Computed values

Calculations on SrS3 [Aea2] with DFT-r2SCAN yield a net magnetic moment μ of 0.00 μ_B/atom. With r²SCAN+rVV10, we obtain for orthorhombic Mo2C a net magnetic moment μ of 0.00 μ_B/atom. Calculations on TiCo4Ga3 [I4/mmm] with DFT-r2SCAN yield a net magnetic moment μ of 0.00 μ_B/atom. With DFT-r2SCAN, we obtain for Ca2LaAu3 [P21/m] a net magnetic moment μ of 0.00 μ_B/atom. Calculations on UFeAs2 [P4/nmm] with DFT-r2SCAN yield a net magnetic moment μ of 0.00 μ_B/atom. With DFT-r2SCAN, we obtain for Sr3MgO [Pm-3m] (remark: the magnetic order is undecided) a net magnetic moment μ of 0.07 μ_B/atom. With DFT-r2SCAN, we obtain for Zr3Te [I-4] a net magnetic moment μ of 0.00 μ_B/atom. Calculations on half-Heusler YPdBi [F-43m] with DFT-r2SCAN yield a net magnetic moment μ of 0.00 μ_B/atom. Calculations on BaCu2O2 [I4_1/amd] with DFT-r2SCAN yield a net magnetic moment μ of 0.00 μ_B/atom. With DFT-r2SCAN, we obtain for ordered Ba0.5Sr0.5Pb3 [R-3m] a net magnetic moment μ of 0.00 μ_B/atom. Calculations on AlB2-type VB2 with DFT-r2SCAN yield a net magnetic moment μ of 0.00 μ_B/atom. With DFT-r2SCAN, we obtain for Er2AlSi3 [Pnma] (remark: 4f moments left out) a net magnetic moment μ of 0.00 μ_B/atom. With DFT-r2SCAN, we obtain for Ni2ZrGe [P6_3/mmc] (remark: the magnetic order is undecided) a net magnetic moment μ of 0.07 μ_B/atom. Calculations on CaC2S2O6F6 [R-3] with r²SCAN+rVV10 yield a net magnetic moment μ of 0.00 μ_B/atom. Calculations on BaZr(BO3)2 [R-3] with DFT-r2SCAN yield a net magnetic moment μ of 0.00 μ_B/atom. Calculations on Hf3C2S [P6_3/mmc] with DFT-r2SCAN yield a net magnetic moment μ of 0.00 μ_B/atom. With DFT-r2SCAN, we obtain for Zn2NCl [Pna2_1] a net magnetic moment μ of 0.00 μ_B/atom. Calculations on Ba2CaO3 [P-3m1] with DFT-r2SCAN yield a net magnetic moment μ of 0.00 μ_B/atom. With DFT-r2SCAN, we obtain for CaNi4P3 [P4/mmm] a net magnetic moment μ of 0.00 μ_B/atom. Calculations on BaZnOS [Cmcm] with DFT-r2SCAN yield a net magnetic moment μ of 0.00 μ_B/atom. Calculations on PbAl2O4 [Ama2] with DFT-r2SCAN yield a net magnetic moment μ of 0.00 μ_B/atom. Calculations on Ba8Zr3Sb4O24 [I4/mmm] with DFT-r2SCAN yield a net magnetic moment μ of 0.00 μ_B/atom. With rev-vdW-DF2, we obtain for Nb6FeAl [Pm-3] a net magnetic moment μ of 0.00 μ_B/atom. With DFT-r2SCAN, we obtain for double perovskite Ca2AlTaO6 a net magnetic moment μ of 0.00 μ_B/atom. With DFT-r2SCAN, we obtain for YRh6Si4 [P-6m2] a net magnetic moment μ of 0.00 μ_B/atom. With DFT-r2SCAN, we obtain for CaO2 [I4/mmm] a net magnetic moment μ of 0.00 μ_B/atom. With DFT-r2SCAN, we obtain for Ba4Cu2Sc2O9 [Fmmm] a net magnetic moment μ of 0.00 μ_B/atom. Calculations on Mn2FeGe3 [Cmmm] with DFT-r2SCAN yield a net magnetic moment μ of 1.03 μ_B/atom. Calculations on Li2SrZn4 [I4/mmm] with DFT-r2SCAN yield a net magnetic moment μ of 0.00 μ_B/atom. Calculations on Sc2Fe3Si [P6_3/mmc] with DFT-r2SCAN yield a net magnetic moment μ of 0.00 μ_B/atom. Calculations on TaON [C2/m] with DFT-r2SCAN yield a net magnetic moment μ of 0.00 μ_B/atom. Calculations on ZrVGe [I4/mmm] with DFT-r2SCAN yield a net magnetic moment μ of 0.00 μ_B/atom.